Calculated properties

In5P3S3 (space group Pm), Tl substituting for In (next to 1 P and 3 S), 1 in 15 by r2SCAN+rVV10 (remark: doubtful: it includes the strain energy of another functional's geometry) → substitution energy E<sub>sub</sub> 1.3 eV